Task: estimate the a search for surface states (r²SCAN) result for Ti4Sb2O11 in C2/c (face: (0 0 1)) (remark: may differ on a face or cut of like energy).
Answer: calculated part of the energy gap Eg taken up by surface states 0.18 eV, calculated in-gap extent of occupied surface states above the bulk VBM 0.08 eV and calculated extension of empty surface states into the gap from the conduction band edge 0.10 eV